DFT results

| Crystal | Symmetry | Case | Functional | min. optical phonon freq. at Γ (imag. as negative) [cm^-1] |
|---|---|---|---|---|
| Ge5Si3 | P3m1 | -0.8% uniaxial strain along [11-20] | DFT-PBEsol | 51.69 |
| AlAgCu2 | Fm-3m, #225 | - | DFT-PBEsol | 147.8 |